Calculated properties

Cd$_{2}$Hg$_{2}$STe$_{3}$ in No. 160, (11-20) facet, 9.0 Å thick layer by HSEsol => ionization energy 5.74 eV
Cs$_{2}$F$_{6}$Pt in No. 225, (110) facet, 6.3 Å thick layer by r²SCAN => ionization energy 6.90 eV
Bi$_{2}$GeSe$_{5}$Sn in No. 8, (010) facet, 8.7 Å thick layer by HSE => ionization energy 4.97 eV
Cu$_{2}$S$_{3}$Si, thin (010)-oriented layer, thickness ≈ 11 Å, indices referred to the ordered cell, O substituted for the outermost S by GGA-PBEsol => ionization energy 4.59 eV
O$_{4}$SiSr$_{2}$ in No. 70, (001) facet, 6.4 Å thick layer by r²SCAN => ionization energy 5.99 eV
BiCuP$_{2}$Se$_{6}$ in No. 148, two-dimensional crystal, 2-layer-thick film by vdW-DF3-opt2 => ionization energy 5.64 eV
LaOSe$_{2}$Te in No. 129, (101) facet, 7.9 Å thick layer by r²SCAN => ionization energy 4.31 eV
CuScSe$_{2}$, thin (110)-oriented layer, thickness ≈ 11 Å, indices referred to the ordered cell, Te substituted for the outermost Se by GGA-PBEsol => ionization energy 5.07 eV
Ca$_{2}$SrTe$_{3}$ in No. 71, (010) facet, 16.1 Å thick layer by r²SCAN => ionization energy 4.79 eV
HgP$_{2}$ in No. 33, (100) facet, 9.8 Å thick layer by HSE => ionization energy 5.12 eV
HfS$_{3}$SeZr in No. 12, two-dimensional crystal, 2-layer-thick film by MGGAC => ionization energy 6.76 eV
Al$_{2}$CoO$_{8}$Te in No. 65, (010) facet, 9.5 Å thick layer by HSE => ionization energy 8.72 eV
Ag$_{2}$CdS$_{2}$Se$_{2}$Si in No. 42, (110) facet, 11.3 Å thick layer by GGA-PBEsol => ionization energy 5.91 eV
LaAgF4 in P4/mmm, (101) surface, 6.6 Å film by r2SCAN+D3(BJ) => ionization energy 6.25 eV
BrHSZr, two-dimensional crystal by r2SCAN+rVV10 (remark: doubtful) => ionization energy 7.03 eV
SrO4Cl2, neutral O vacancy in a sheet, 28-atom cell by r²SCAN (remark: doubtful) => ionization energy 5.23 eV